Simulation summary

Calculations on Mo substituting for W in V6WGe in Pm-3 (1 in 4) with r2SCAN meta-GGA yield a near-Fermi-level density of states (DOS, window half-width ≈ 0.4 eV) of 0.861 states/eV per atom. With PET-OMAD-S+D3(BJ) (machine-learned potential), we obtain for neutral antisite aluminum on the arsenic sublattice (AlAs) in ordered In0.5Al0.5P0.5As0.5 in No. 115 (vs. pure elements, 32 atoms/cell) a defect formation enthalpy ΔHf of 2.94 eV. With optB86b-vdW+U, we obtain for La substituting for Sr in Sr2ZrMnO6 in Fm-3m (1 in 8) (remark: not the ground state) a total spin moment per cell of 13 μB and a largest local magnetic moment (spin contribution) of 3.223 μB. With r²SCAN+D4, we obtain for neutral antisite phosphorus on the nitrogen sublattice (PN) (site 2 of 2) in Al6N2P3As in No. 8 (vs. pure elements, 36 atoms/cell) a defect formation enthalpy ΔHf of 1.34 eV. With SevenNet-0 (machine-learned potential), we obtain for Hf2ZrV2Se10 in C2/m (remark: doubtful: it includes the strain energy of another functional's geometry) a formation energy of -1.05 eV per atom. Calculations on MgCdZnTe3(0 1 0) in No. 8 (d_slab = 4.5 Å) with DFT (PBEsol) yield a calculated energy gap of 2.38 eV. With r²SCAN+D3(BJ)-ATM, we obtain for neutral carbon at an interstitial site (C_i) in HfZr12Zn3 in No. 123 (32-atom supercell) a near-Fermi-level density of states (DOS, window half-width ≈ 0.4 eV) of 0.918 states/eV per atom. With PET-OMat-S+D3(BJ) (machine-learned potential), we obtain for neutral interstitial nitrogen (N_i) in CaB2N4H16 in No. 12 (vs. pure elements, 69 atoms/cell) a defect formation enthalpy ΔHf of -0.31 eV.